First-principles data

AlBN2 (space group P3m1, #156); GW (G0W0@PBEsol); calculated electronic band gap 5.4 eV
ordered Sn0.75Ge0.25O2 (space group P2, #3), uniaxial strain ε = +2% along [010]; rSCAN; calculated electronic band gap 2.0 eV
PbHgSe2 (space group R3m, #160), with the lattice vectors of PbHgTe2; GW (G0W0@PBE) (remark: doubtful: the gap is so narrow that the bands may be crossed or inverted); calculated electronic band gap 0.1 eV
β-Si3N4 (space group P6_3/m, #176); PBE0@PBE; calculated electronic band gap 6.4 eV [measured: Si3N4 (amorphous): band gap = 5.0 eV (298 K)]
Sb2OS2, nanosheet, +1.2% in-plane uniaxial strain perpendicular to the shortest lattice vector; GGA-PBEsol; calculated electronic band gap 1.9 eV
Hf2ZrTiO8 (space group P-42m, #111); GGA-PBE; calculated electronic band gap 3.4 eV
W5S6Se4 (space group Cm), -2.4% biaxial strain in the (001) plane, other dimensions held; HSE06@PBE; calculated electronic band gap 1.4 eV
Ga5AlN6 (space group Cm); HSE06@PBE; calculated electronic band gap 3.3 eV